Computed values

| Crystal | Symmetry | System | Theory | Volume per atom [Å³ per atom] |
|---|---|---|---|---|
| trigonal Ag8Cu7Al | P3m1 | [11-20] axis strained uniaxially by -0.75% | GGA-PBE | 15.3 |